First-principles data

zirconium tantalum tungsten carbide Zr$_{2}$Ta$_{2}$WC$_{5}$ in C2/m, No. 12, (100) face, film 18.4 angstroms in thickness by DFT (r2SCAN) => theoretical band gap 0.00 eV
SrY2F8 in C2 by DFT (PBEsol) (remark: without LO-TO splitting) => top optical phonon 474 cm⁻¹
titanium telluride Ti$_{3}$Te in Pm$\bar{3}$m, No. 221, (111) face, film 14.1 angstroms in thickness by DFT (PBEsol) => work function 3.89 eV
Ru2Ni in Cmcm, (001) surface, 8.4 Å film by DFT (PBEsol) => surface energy 2.68 J/m²
palladium nickel selenide Pd$_{3}$NiSe$_{8}$ in C2/m, No. 12, S$_{\mathrm{Se}}$ (site 2 of 3), 1 of 24 replaced by r2SCAN+D3(BJ) => lattice constant a 9.778 Å, lattice constant b 7.385 Å, lattice constant c 8.031 Å, mean distance from the doped site to its 3 nearest neighbours 2.372 Å, change in volume per atom -0.430 %
TlNbOF$_{4}$ (100) in C2, No. 5, film 13.9 angstroms in thickness by HLE16 => electron affinity 6.50 eV
Pd2Ag5 in C2/m, neutral Pd vacancy, 28-atom cell by DFT (r2SCAN) => density of states within about 0.4 eV of the Fermi level 0.262 states/eV per atom
barium strontium bismuth oxide Ba$_{2}$Sr$_{4}$Bi$_{3}$O$_{2}$ in I4/mmm, No. 139, (101) face, film 9.9 angstroms in thickness by WC (remark: doubtful: it includes the strain energy of another functional's geometry) => surface energy 0.54 J/m²
ordered Ga$_{2}$Se$_{1.5}$Te$_{1.5}$ in Cm, No. 8 by DFT (r2SCAN) => mean electron mass 0.21 electron masses
Zn$_{6}$Se$_{5}$Te in P31m, No. 157 by DFT (PBEsol) => mean electron mass 0.10 electron masses
titanium vanadium silicide Ti$_{2}$VSi$_{6}$ in C222, No. 21 by SevenNet-0 (machine-learned potential) => bulk modulus 160 GPa
La3Au8Al3 in P-1 by MS-B86bl => density of states within about 0.4 eV of the Fermi level 0.494 states/eV per atom
gadolinium silver germanide GdAgGe in P$\bar{6}$2m, No. 189 by DFT (PBEsol) => net moment 2.35 μB per atom
yttrium copper selenide YCuSe$_{2}$ in P2/m, No. 10 by WC => hole mass (harmonic mean over directions) 0.339 m_e
ordered CdS$_{0.75}$Te$_{0.25}$ in Cm, No. 8 by SCAN => median energy of the optical transitions 5.194 eV
ordered In$_{0.5}$Ga$_{0.5}$Sb (110) in Pmn2$_{1}$, No. 31, film 8.7 angstroms in thickness by HSEsol => electron affinity 4.07 eV
V-Fe-Al compound V$_{3}$Fe$_{3}$Al$_{2}$ in R3m, No. 160, neutral Va$_{\mathrm{Fe}}$ (site 3 of 3), 32-atom supercell by DFT (r2SCAN) (remark: doubtful) => largest shift of a host atom 0.074 Å
V$_{2}$S$_{3}$ (divanadium trisulfide) in R$\bar{3}$c, No. 167, (10$\bar{1}$1) face, film 9.3 angstroms in thickness by DFT (r2SCAN) => surface energy 0.90 J/m²
ordered Sr$_{0.8}$Ca$_{0.2}$O (001) in I4/m, No. 87, film 7.6 angstroms in thickness by hybrid DFT (HSE06) => ionization potential 4.47 eV
Sc5Bi4Se in I4/mmm, (100) surface, 8.3 Å film by vdW-DF2 (remark: doubtful: it includes the strain energy of another functional's geometry) => surface energy 0.72 J/m²
gallium aluminum arsenide GaAl$_{2}$As$_{3}$ in Pmn2$_{1}$, No. 31, (100) face, film 4.0 angstroms in thickness by DFT (r2SCAN) => surface energy 0.65 J/m²
LaRuAsO in P4/nmm, Zr substituting for La, 12.5% Zr by r2SCAN+SOC => density of states within about 0.4 eV of the Fermi level 0.231 states/eV per atom
NpOS in P4/nmm, P substituting for S, 1 in 8 by DFT (PBEsol) (remark: doubtful) => density of states within about 0.4 eV of the Fermi level 1.719 states/eV per atom, spin polarisation near the Fermi level 97.97 %
SrLaAgSTe$_{2}$ (010) in Cmcm, No. 63, film 14.4 angstroms in thickness by BEEF-vdW => electron affinity 3.24 eV
wolframite indium orthoniobate, Zn$_{\mathrm{In}}$, 1 of 4 replaced by MS0 => net spin moment of the cell 1 μB, largest spin moment on one atom 0.138 μB
yttrium scandium aluminum oxide YSc$_{2}$AlO$_{6}$ in R3, No. 146, Sn$_{\mathrm{Al}}$, 1 of 4 replaced by PET-OMat-S (machine-learned potential) => substitution energy 3.88 eV
Ta$_{2}$AlC MAX phase (11$\bar{2}$0), film 4.6 angstroms in thickness by DFT (PBEsol) => work function 3.89 eV
Y2Ni8InSnAl4 in C2/m by BEEF-vdW => density of states within about 0.4 eV of the Fermi level 0.646 states/eV per atom, energy of mixing from YNi4SnAl2 and YNi4InAl2 in the R-3m structure -0.016 meV/atom
antifluorite dimagnesium germanide, P$_{\mathrm{Mg}}$, 1 of 16 replaced by r2SCAN+rVV10 (remark: doubtful) => substitution energy 2.36 eV
RbNbS3 in Cm by DFT (PBEsol) => lattice constant a 9.697 Å, lattice constant b 13.64 Å, lattice constant c 6.109 Å
FePt2Ni in C2/m by hybrid DFT (HSE06) => theoretical band gap 0.00 eV
ZrS in P4/nmm by SCAN+rVV10 => density of states within about 0.4 eV of the Fermi level 0.578 states/eV per atom